Computed values

| compound | space group | case | theory | remark | result |
|---|---|---|---|---|---|
| ZnGeN2 | P3m1 | neutral H interstitial, 36-atom cell, from the pure elements | GGA-PBEsol | - | formation energy 0.49 eV |
| CdTiBrCl5 | - | two-dimensional (2D) nanosheet | HSE03 | doubtful: it includes the strain energy of another functional's geometry | energy of mixing from CdTiCl6 and CdTiBr6 as such sheets -0.766 meV/atom |